{"formula": "bare Ru(0001) versus methylated amorphous SiO2 (a model of SiOCH), with 2.8 Si-CH3 and 1.4 OH per nm²", "case": "initial uptake of tricarbonyl(trimethylenemethane)ruthenium after the inhibitor aniline (100 Pa; a layer with a one-molecule gap in each cell wherever it stays), precursor pressure of 10 Pa", "xc": "transition-state theory on rev-vdW-DF2//r²SCAN+rVV10 (no better than guessing on published processes)", "remark": "this method missed its lab check on sticking probabilities; first steps on ideal surfaces, not a film's selectivity; one patch of a glass that a learned potential made; the limits are for a further step that takes 1 s or no time; the slab may have a lower form; this approach missed its lab check on selectivity; uptake on Ru(0001) may be too high; uptake on SiOCH is rough", "lower estimate of log10 of the relative uptake rate, Ru(0001) vs. SiOCH, at T = 250 °C": 9.9, "lower estimate of log10 of the relative uptake rate, Ru(0001) vs. SiOCH, at T = 350 °C": 9.0, "upper limit of log10(R_Ru(0001)/R_SiOCH) for uptake at 250 °C": 12.3, "upper limit of log10(R_Ru(0001)/R_SiOCH) for uptake at 350 °C": 13.1}
{"formula": "amorphous Si3N4 with 4.3 NH2 and 4.3 NH per nm²", "case": "O atom (bonded to Ru; accepting 2 H bonds from N) of intact adsorbed RuO4, coverage 0.86 per nm²", "xc": "PBEsol ΔSCF on r²SCAN+rVV10 geometries", "remark": "its lab check passed, but had no case like this; one small patch, and a learned potential made the glass; the surface is metastable, as it has a lower form; a bond of the surface opens; less sure, as electrons probably drifted into a level that the hole pulls down", "oxygen 1s ionisation energy referred to the adsorbate-free surface's vacuum level after calibration against a single measured line [eV]": 534.51}
{"formula": "TiN(111)–orthorhombic Hf0.5Zr0.5O2–TiN(111) sandwich structure with its oxygen content raised by 5.6 atoms/nm²", "case": "Ti atom (bonded to 7 O at 2.08 to 2.23 Å and 1 Zr at 2.62 Å; 3.1 Å from the defect's centre; 2.5 Å into the orthorhombic Hf0.5Zr0.5O2 from the electrode's outer plane that the polarization points towards) at Al on N's site (in the electrode's outer plane that the polarization points towards) in a stack", "xc": "r2SCAN meta-GGA", "remark": "one small model of the interface; the oxide has a head-to-head domain wall; includes a wider rearrangement of the stack; atoms move off their sites", "Ti Bader charge (ground state) [e]": 1.40, "occupancy gain of the atom carrying the core hole (states within about ±1 eV of EF)": 0.17}
{"formula": "wurtzite AlN", "sg": "P63mc", "case": "Ga on Al's site next to a vacancy of N, in its lowest form at each charge", "xc": "DD-r²SCAN", "remark": "not checked against measurements", "trace of the relaxation volume tensor for q = +1, EF at the VBM [Å3]": 0.7, "relaxation volume ΔV_rel of the +1 charge state, Fermi energy at the conduction band edge [Å3]": 7.7, "dΔE_f/dε for (001) in-plane biaxial strain (positive in tension), q = +1, εF = 0 at the VBM [meV/%]": 102, "lowest slope of formation energy vs. tensile strain among defect orientations, uniaxial stress along [100], charge +1, Fermi level at the valence band maximum [meV/%]": 23, "upper limit over orientations of the formation energy vs. tensile strain slope, uniaxial stress along [100], charge +1, Fermi energy at the valence band edge [meV/%]": 43}
{"formula": "e + OsO2F → F + OsO2+ + 2e (dissociative ionization, gas phase)", "xc": "CCSD(T)//ωB97X-D3(BJ)", "remark": "not checked against measurements; some of this molecule's thresholds have a large triples correction", "thermodynamic threshold (T = 0 K) [eV]": 14.82}
{"formula": "interstitial oxygen in amorphous InGaZnO4", "case": "at a site where it rests at charge 0 as a peroxide ion, with O bonded to Ga at 2.04 Å, Zn at 2.16 Å, In at 2.27 Å, and O bonded to Ga at 2.06 Å, Ga at 2.15 Å, In at 2.42 Å, Fermi level at the conduction band minimum, against ½O2", "xc": "HISS", "remark": "a learned potential made the glass; not checked against measurements, and a related check on crystals missed; a single hole may be bound too weakly; one site in one model", "formation energy in charge state -1 [eV]": 0.01}
{"formula": "Cu2O(100) with 5.6 bridging OH/nm² (model of native copper oxide)", "case": "reaction O-H* + RuCpEt(CO)2 → O-RuEt(CO)2* + CpH (RuCpEt(CO)2 = dicarbonyl(cyclopentadienyl)(ethyl)ruthenium), at a gas pressure of 10 Pa, in a 1.43 nm² simulation cell", "xc": "transition-state theory on rev-vdW-DF2//r²SCAN+rVV10", "remark": "this method missed its lab check on sticking probabilities; a higher saddle may lie on the way", "log10 of the net turnover frequency in s⁻¹ at 150 °C, neglecting competing reactions": -10.7, "log10 of the net turnover frequency in s⁻¹ at 250 °C, neglecting competing reactions": -9.0, "log10 of the net turnover frequency in s⁻¹ at 350 °C, neglecting competing reactions": -7.8, "log10 of the net turnover frequency in s⁻¹ at 450 °C, neglecting competing reactions": -6.9}
{"formula": "clean Co(0001)", "case": "ordered monolayer of the sulfonic acid C8H18O3S (R-SO3H → RSO3* + ½ H2, R = octyl), surface density 4.76 molecules per nm², 1 in each cell", "xc": "BEEF-vdW on rev-vdW-DF2 geometries", "remark": "not checked against measurements", "per-molecule reaction energy ΔEr (from the uncoated surface and gaseous reactant, ΔEr < 0 favorable) [eV]": -1.33, "work function of the unfunctionalized surface [eV]": 5.14}